formula; space group; system; theory; result
Co₂Pt; No. 62; -; DFT-r2SCAN; net magnetization 1.42 μ_B/atom
Pb₃BiNiNb₃O₁₃; No. 1; -; DFT-r2SCAN; "shear modulus μ 51 GPa; modulus of elasticity 130 GPa"
NaTaO₂; No. 194; -; DFT-r2SCAN; V/N 10.8 Å³/atom
Rb₂SnTe₄; No. 14; (10-2) surface; r2SCAN+rVV10; surface energy σ 0.18 J m⁻²
ZnGa₂SnP₄; No. 121; temperature: 300, grain: 20; DFT-r2SCAN; lattice thermal conductivity κ_L in the c direction at 300 K from the phonon BTE with the r2SCAN functional 48.78 W/m·K
Zr₂B₂C; No. 194; -; DFT-PBEsol; V/N 11.2 Å³/atom
Ba₄PdP₂; No. 122; (321) surface; r2SCAN+rVV10; surface energy σ 0.69 J m⁻²
HfSnO₄; No. 14; (11-1) surface; DFT-r2SCAN; surface energy σ 1.54 J m⁻²
Cs₂RuOs(CN)₆; No. 225; -; r2SCAN+rVV10; E_f -0.26 eV/atom
TeSe₂; No. 166; -; HSE06+D3; "calculated min. direct gap 0.75 eV; calculated band gap with SOC 0.23 eV; density ρ 5.56 g/cm3; energy above the convex hull of competing phases 100 meV atom⁻¹"
LiPdH₂; No. 123; spin-orbit: if heavy; r2SCAN with the coupling to phonons; Sommerfeld coefficient γ (r2SCAN, SOC-corrected where applicable) 1.39 mJ/(mol K²)
Sc₃ZrH₄S₂; No. 156; -; DFT-PBEsol; "shear modulus μ 57 GPa; modulus of elasticity 148 GPa"